Simulation summary

At the r²SCAN level, an O atom (bonded to 1 In, 1 Ga and 1 Zn; 3.98 Å from the defect) at an O vacancy holding one H (charge -1; as H on metal; the missing O was bonded to 2 In, 1 Ga and 1 Zn; nearest metals Zn at 1.6 Å, Ga at 2.2 Å, In at 2.4 Å, Ga at 3.1 Å and In at 3.3 Å) in glassy InGaZnO4 (remark: not checked against measurements; a learned potential made the glass; metals trap two of the electrons, and in HSE06 such forms are almost never as stable as charge +1; without the cell's charged background, about 0.2 eV higher per unit of positive charge; with the core hole its sign may differ) shows an initial-state O 1s core-level binding energy shift relative to the O average in the defect-free film of -0.57 eV and an O 1s binding energy shift without final-state effects, relative to the same atom in the absence of the defect of 0.01 eV.
At the HSE06 on r2SCAN geometries level, an In atom (neighbours O at 2.09, 2.14, 2.19, 2.19 and 2.64 Å; H at 1.85 Å; nearest metal In at 3.12 Å; 1.85 Å from the defect) at an O vacancy holding one H (charge +1; as H on metal; the missing O was bonded to 3 In; nearest metals In at 1.6 Å, In at 2.2 Å, In at 2.4 Å, In at 3.1 Å and In at 3.8 Å) in amorphous In2O3 (remark: such values missed their lab check, which had only other elements; a learned potential made the glass; includes a lasting rearrangement of the glass) shows a C_Q (e²qQ/h) of ¹¹⁵In of -221 MHz and an asymmetry parameter of the nuclear quadrupole interaction of 0.61.